Calculated properties

orthorhombic Ga5AlP4Sb2 (space group No. 25) | hybrid DFT (HSE06) (remark: without LO-TO splitting) | highest-frequency Γ mode without LO–TO splitting: 417 cm^-1
rhombohedral Sc3Sb2 (space group No. 166) | hybrid DFT (HSE06) | density of electronic states g(E) within roughly 0.2 eV on either side of the Fermi level: 0.724 states/eV per atom
orthorhombic CaYCu2Ga4 (space group No. 38) | r2SCAN+SOC | V/N: 18 Å³/atom
orthorhombic ordered YCo2Si0.5Ge0.5As (space group No. 38) | PBEsol+DMFT | highest long-lived on-site d-electron moment in the paramagnetic (PM) phase: 0.378 μB | largest instantaneous d-shell moment m_inst: 1.404 μB | mass enhancement m*/m: 1.680
Sr4PBiO (space group I4mm) | optB86b-vdW | calculated smallest direct gap: 1.113 eV
tetragonal K2CdZrO4 (space group No. 82) | DFT-PBEsol | min. optical phonon freq. at Γ (imag. as negative): 84.01 cm^-1 | average ε_∞: 3.267 | polarization-averaged long-wavelength refractive index: 1.808 | double refraction (n_e − n_o): -0.021
trigonal ordered Cs0.5K0.5LiTe (space group No. 164) | TM | hole conductivity effective mass (directional harmonic mean): 0.732 m_e
Pt2Cu (space group I4/mmm) | EAM (force field) | V/N: 14 Å³/atom
rhombohedral La2ZnPtO6 (space group No. 148) | PBEsol+U | average electron effective mass: 1.45 m_e
trigonal Sn3Ge8Si (space group No. 156), [11-20]–[0001] shear strain: +6.75% | DFT (r2SCAN) | min. optical phonon freq. at Γ (imag. as negative): 34.05 cm^-1
InAl3As3N (space group Pm) | DFT (r2SCAN) (remark: without LO-TO splitting) | highest-frequency Γ mode without LO–TO splitting: 619 cm^-1
HgZnTe2 (space group P-4m2), +3% biaxial strain in the (001) plane, other dimensions held | PET-OMat-S (machine-learned potential) | strain-induced change in total energy: 13.75 meV atom⁻¹ | direction-averaged in-plane stress σ_ip (positive for tension): 2.080 GPa
1T-manganese diselenide, +2.25% equibiaxial strain in (0001) | vdW-DF-cx | min. optical phonon freq. at Γ (imag. as negative): 141.4 cm^-1
2H-tungsten disulfide, uniaxially strained by +2% along [1-100], zero transverse strain | TASK | calculated bandgap energy: 1.1 eV; vs experiment: unstrained WS2 (2H, P63/mmc): band gap 1.35 eV (single crystal, 300 K, indirect, optical absorption)
orthorhombic ordered In0.25Ga0.75P0.25Sb0.5As0.25 (space group No. 25), uniaxially strained by -3% along [001], zero transverse strain | DFT-PBEsol | strain-induced change in total energy: 6.983 meV atom⁻¹ | tension-positive uniaxial stress: -2.702 GPa
trigonal Hf2SnS3Se3 (space group No. 156) | BEEF-vdW | calculated bandgap energy: 0.2 eV